Simulation summary

Task: estimate the DFT-PBEsol result for Pd4Ni2Ge2Si in Amm2.
Answer: mean atomic volume 13.4 A^3/atom

Q: What does r²SCAN+SOC give for Ta replacing Sc (Ta_Sc) in Y2ScAg in P4/mmm (1 of 8 replaced)?
A: The mean density of states in a window of roughly ±0.4 eV centred on EF is 1.256 states/eV per atom.